crystal, case, method, remark, initial-state contribution to the In 1s binding energy shift from the average over In atoms in the defect-free film [eV], initial-state In 1s core-level shift (CLS) from the same atom's binding energy in the pristine structure [eV]
InGaZnO₄ in the amorphous state, "In atom (bonded to 5 O; 2.88 Å from the defect) at an O vacancy (charge +2; the missing O was bonded to 3 In and 1 Zn; nearest metals In at 2.1 Å, Zn at 2.2 Å, In at 2.4 Å, In at 2.9 Å and Ga at 3.0 Å)", r²SCAN, "not checked against measurements; a learned potential made the glass; without the cell's charged background, about 0.2 eV higher per unit of positive charge; with the core hole its sign may differ", 0.51, 0.23